First-principles data

## La2Cu3Ge (Pmm2)
DFT (PBEsol) results
ΔHf: -0.37 eV atom⁻¹